DFT results

At the GGA-PBEsol level, triclinic Sr2B2S5 (space group P1) shows a hole effective mass mh* harmonically averaged over directions of 0.940 mₑ, a G_VRH of 11.86 GPa, an E_Hill of 30.75 GPa, a νH of 0.296, a longitudinal sound velocity vl (polycrystalline) of 3.918 km/s and an isotropic aggregate VS of 2.108 km/s.
At the LDA level, monoclinic SnRb2Cl2Br4 (space group C2/m) (remark: doubtful) shows a hole effective mass mh* harmonically averaged over directions of 1.120 mₑ.
At the MN15-L level, tetragonal Al2GaPAs2 (space group I-4m2) shows a hole effective mass mh* harmonically averaged over directions of 0.307 mₑ.
At the PBEsol+D3(BJ) level, tetragonal SnMg2SiN4 (space group I-42m) shows a hole effective mass mh* harmonically averaged over directions of 1.353 mₑ.
According to mBEEF, cubic CdMgCs2Br6 (space group Fm-3m) (remark: doubtful) has a hole effective mass mh* harmonically averaged over directions of 1.307 mₑ.
According to r2SCAN+D3(BJ), orthorhombic CaLi2I4 (space group Cmmm) has a hole effective mass mh* harmonically averaged over directions of 0.750 mₑ.
At the TASK level, LaBiIn2O6 (space group Imm2) (remark: doubtful) shows a hole effective mass mh* harmonically averaged over directions of 4.215 mₑ.
According to GGA-PBEsol, YCuSe2 (space group C2/m) has a hole effective mass mh* harmonically averaged over directions of 0.340 mₑ, a G_VRH of 28.29 GPa, an E_Hill of 72.95 GPa, a νH of 0.289, a longitudinal sound velocity vl (polycrystalline) of 4.049 km/s and an isotropic aggregate VS of 2.205 km/s.
At the r2SCAN+D3(BJ) level, rhombohedral Mg4HgSTe4 (space group R3m) shows a hole effective mass mh* harmonically averaged over directions of 0.277 mₑ.
According to GGA-PBEsol, trigonal HfLiRbF6 (space group P312) (remark: doubtful) has a hole effective mass mh* harmonically averaged over directions of 5.897 mₑ.
According to optB86b-vdW, Al5P3As2 (space group Cm) has a hole effective mass mh* harmonically averaged over directions of 0.346 mₑ.
According to r²SCAN, rhombohedral PbSn3O6 (space group R3) has a hole effective mass mh* harmonically averaged over directions of 0.757 mₑ, a G_VRH of 15.89 GPa, an E_Hill of 39.78 GPa, a highest Gamma-point phonon wavenumber of the calculated cell of 614.2 1/cm and a νH of 0.252.
According to LAK, SrPbSe2 (space group P4/mmm) has a hole effective mass mh* harmonically averaged over directions of 0.212 mₑ.
At the rVV10 level, rhombohedral LuH2Br (space group R-3m) shows a hole effective mass mh* harmonically averaged over directions of 0.259 mₑ, a G_VRH of 24.27 GPa, an E_Hill of 61.34 GPa, an elastic modulus C11 of 134.0 GPa and an elastic modulus C12 of 37.72 GPa.
At the GGA-PBEsol level, CaMg2Sb2O8 (space group P-3) (remark: doubtful) shows a hole effective mass mh* harmonically averaged over directions of 5.458 mₑ.
According to GGA-PBEsol, orthorhombic HfSnSi2O8 (space group Cmmm) has a hole effective mass mh* harmonically averaged over directions of 1.538 mₑ, a G_VRH of 130.9 GPa, an E_Hill of 333.7 GPa, a νH of 0.275 and a longitudinal sound velocity vl (polycrystalline) of 7.969 km/s.